formula  symmetry  case  functional  remark  A_iso(⁶⁹Ga) [MHz]  dipolar hyperfine coupling T(⁶⁹Ga) (A∥ = A_iso + 2T) [MHz]
wurtzite GaN  P63mc  Sn on Ga's site next to interstitial F, charge +1, spin 1/2, about C1 symmetry, nucleus: Ga with 4 N at 1.95 to 1.96 Å, 2.68 Å from the atom with the most spin  r2SCAN on HSE06 geometries  the isotropic part lacks core polarization; in a test radical the isotropic part was over 25% off the all-electron value  -28.4  0.65